First-principles data

formula & symmetry & theory & result & experiment \\
\hline
Ba₃Mo₂O₉ & R3̄c, #167 & r²SCAN & lattice thermal conductivity in its best direction at 300 K by the Boltzmann equation in r2SCAN 1.38 W/(m K) & - \\
KNb₂S₄ & Imm2, #44 & r²SCAN & plasma frequency along a 2.60 eV; plasma frequency along b 0.18 eV; plasma frequency along c 2.73 eV & - \\
Bi2Te3 & C2/m & r2SCAN+rVV10 & static dielectric constant 62.4 & Bi2Te3 (R-3m): static permittivity 290 (in the basal plane) \\
BaSi₆N₈ & Imm2, #44 & r²SCAN & density 3.86 g/cm³; energy above competing phases -12 meV/atom; cohesive energy 5.88 eV/atom & - \\
Cu₂ZnIn₂Se₅ & C222₁, #20 & HSE06 & theoretical least direct gap 1.02 eV; density 5.53 g/cm³; energy above competing phases 2 meV/atom & - \\
FeCoGa & P3̄m1, #164 & r²SCAN & largest atomic moment 2.96 μB; magnetisation 1.27 T; size of the spin polarisation at Fermi level 21 %; lead of parallel spins over the best other order 51 meV per magnetic atom & - \\
Sr4Se3S & R-3m & HSE06 & theoretical band gap 3.09 eV & - \\
PtBe2 & Fddd & r²SCAN & net magnetic moment 0.00 μB/atom & - \\